PBEsol predicts that trigonal La2STeH2 (P-3m1) (uniaxially strained by +1% along [1-100]) (remark: doubtful) has a hole mass (harmonic mean over directions) of 0.626 m_e.

mBJ predicts that Cs2SrSnGeS4 (Cm) has a hole mass (harmonic mean over directions) of 0.775 m_e.

MN15-L gives tetragonal dilithium oxide (P42/mnm) a hole mass (harmonic mean over directions) of 1.652 m_e.

rev-vdW-DF2 predicts that beta-plumbous oxide (Pbcm) (2 GPa) has a hole mass (harmonic mean over directions) of 1.805 m_e.